When Al8As3PSb4 [R3m] is calculated with DFT (PBEsol), the electron effective mass is 0.11 electron masses.
We ran DFT (PBEsol) on Ga_Si in rhombohedral ordered Ge₁.₅Si₁.₅N₄ [R3] (1 in 6) and found that its substitution energy is 2.81 eV.
We ran PBE+D3(BJ) on neutral v_Zr in monoclinic HfZrSe₂Te₂ [P2/m] (24-atom cell) and found that its density of states within about 0.4 eV of the Fermi level is 0.372 states/eV per atom.
We ran PET-OMat-S+D3(BJ) (machine-learned potential) on neutral v_S (site 4 of 5) in monoclinic Hf₃ZrS₅Se₃ [Pm] (36-atom cell, from the pure elements) and found that its formation energy is 3.32 eV.
We ran DFT (PBE) on the (11-20) surface of Cd2SeTe [P3m1] (9.1 Å film) and found that its mean distance to the nearest neighbour is 2.685 Å, its distance between the film's outermost nuclei is 7.566 Å and its shortest distance between two atoms is 2.608 Å.
We ran DFT (PBE) on the orthorhombic Ca₂Ag₇(001) surface [Cmcm] (7.1 Å film) and found that its density of states within about 0.2 eV of the Fermi level is 0.308 states/eV per atom.
When the scheelite-type strontium molybdate(001) surface [I4₁/a] (12.2 Å film) is calculated with PBE0@PBE, the electron affinity is 2.57 eV.
We ran PET-OMat-S (machine-learned potential) on a neutral Ga-on-Al antisite (site 3 of 4) in GaAl2As3 [P3m1] (36-atom cell, from the pure elements) and found that its formation energy is 0.31 eV.
We ran PET-OMat-S (machine-learned potential) on hexagonal TiMoSi₂ [P6̄m2] (remark: without LO-TO splitting) and found that its highest zone-center phonon is 421 cm⁻¹.
When a neutral O vacancy (3-fold site) in MgSn2O4 [Imma] (28-atom cell) is calculated with DFT-LDA, the mean outward shift of the defect site's first shell of neighbours is 0.001 Å and the largest shift of a host atom is 0.416 Å.
When neutral v_P (next to 1 Al and 3 In) in monoclinic In₄AlP₃As₂ [Cm] (30-atom cell, from the pure elements) is calculated with PET-OMat-S (machine-learned potential), the formation energy is 2.47 eV.
When a neutral Ga vacancy (site 3 of 4) in Ga4AsSb3 [P3m1] (32-atom cell, from the pure elements) is calculated with DFT (PBE), the formation energy is 1.91 eV.